Calculated properties

Crystal & Symmetry & Method & Formation energy [eV per atom] \\
\hline
PbBiO2Br & I4mm & PBEsol & -1.30 \\